DFT results

Formula & Symmetry & System & Method & Remark & ΔE_f [eV] \\
\hline
Au₄Ag₄Sn & I4/mmm, tetragonal & neutral vacant silver site (VAg), 27-atom host supercell, chemical potentials taken from the elemental phases & DFT-LDA & doubtful: it includes the strain energy of another functional's geometry & 1.04 \\